At the DFT-PBEsol level, BaB<sub>2</sub>S<sub>4</sub> (No. 9) (biaxially strained by +1.2% in the (100) plane) shows an energy relative to the unstrained cell of 1.324 meV/atom and a mean in-plane stress, positive in tension of 0.950 GPa.
At the DFT (LDA) level, YDy (No. 187) (+0.8% strain applied along the [0001] axis) shows a density of states within about 0.2 eV of the Fermi level of 5.893 states/eV per atom, a mean Fermi velocity of 0.769 10⁵ m/s, a spin polarisation near the Fermi level of -72.95 %, a largest spin moment on one atom of 4.602 μB, an energy relative to the unstrained cell of 0.478 meV/atom and a uniaxial stress, positive in tension of 0.557 GPa.
At the PBE+U level, YCoGe2O7 (Cmme) shows a formation energy of -2.35 eV per atom.
According to SevenNet-l3i5 (machine-learned potential), L10 NiFe (P4/mmm) (at 10 GPa) (remark: without LO-TO splitting) has a highest zone-center phonon of 269 cm⁻¹.
According to DFT-PBE, Mn3NiN (P4/mmm) (+0.5% uniaxial strain along [110]) has a density of states within about 0.2 eV of the Fermi level of 0.859 states/eV per atom, a spin polarisation near the Fermi level of 55.74 % and a largest spin moment on one atom of 3.404 μB.
According to DFT (LDA), Pb<sub>5</sub>Ge<sub>7</sub> (No. 143) (remark: without LO-TO splitting) has a highest zone-center phonon of 247 cm⁻¹.
At the DFT (LDA) level, Ag6InSn (P4/mmm) (+1% biaxial strain in the (001) plane) shows a volume of 17.4 Å³ per atom.
According to PET-OMAD-S (machine-learned potential), TaScO<sub>4</sub> (No. 115) (at 10 gigapascals) has a volume of 9.9 Å³ per atom.